First-principles data

Task: estimate the r2SCAN ΔSCF on r2SCAN+rVV10 geometries result for a surface Co atom (bonded to 9 Co, and to Al of the adsorbate; level with the adsorbate-free surface's top heavy atom) beside intact adsorbed AlMe2Cl on adsorbate-free Co(0001) (adsorbed at an areal density of 1.19/nm²) (remark: its lab check passed, but had no case like this; partly dissociated, with a bond stretched by over 18%; at best metastable, as a reacted form is lower; about the mean of a spin-split line).
Answer: XPS chemical shift of Co 2p3/2 from the substrate component -0.03 eV, Co 2p3/2 CLS in the initial-state approximation, relative to the substrate peak -0.09 eV and final-state component of the Co 2p3/2 CLS (referenced to the substrate line) 0.06 eV